DFT results

According to rev-vdW-DF2, the reaction Co(EtCp)2* → Co(EtCp)* + (EtCp)* on Co/Si-terminated CoSi2(110) (remark: DFT didn't follow the whole path) has a length of the breaking Co-C bond in the transition state of 2.06 Å, an imaginary frequency of the transition state (magnitude, rigid slab) of 62 1/cm, a total net Bader charge of the adsorbed species in the TS geometry of -0.45 e and a ZPE correction to the forward barrier of -0.16 eV.